Simulation summary

formula & space group & theory & calculated band gap [eV] \\
\hline
orthorhombic Ca23PdHf4O32 & Cmmm & hybrid DFT (HSE06) & 3.13 \\